Computed values

Within DFT (PBEsol), orthorhombic MgCd3SeTe3 (Amm2) is found to have a conduction-band effective mass of 0.07 m_0.
Within DFT (PBEsol), monoclinic Sr6As3P (Cm) is found to have a conduction-band effective mass of 0.43 m_0.
C12H14N4O6Zn (P-1) was studied in rVV10, where its conduction-band effective mass equals 1.88 m_0.
Experiment gives Si (phase not stated) an electron mass of 0.19 m_e (lowest value of the anisotropic mass). monoclinic elemental silicon (C2/m) was studied in HSE06 hybrid DFT, where its conduction-band effective mass equals 0.30 m_0.
Within r²SCAN+D3(BJ), CCl3F3Si (C2/m) (+2.4% uniaxial strain along [100], other dimensions held) is found to have a conduction-band effective mass of 2.11 m_0.
wurtz-kesterite Ag2ZnSiS4 (uniaxially strained by +0.5% along [001]) was studied in DFT (PBEsol), where its conduction-band effective mass equals 0.19 m_0.
ZnSnO3 (R32) was studied in HSE06 hybrid DFT, where its conduction-band effective mass equals 0.23 m_0.
Within r2SCAN meta-GGA, Y2HfO5 (Cmcm) (+2.4% biaxial strain in the (001) plane, other dimensions held) is found to have a conduction-band effective mass of 0.53 m_0.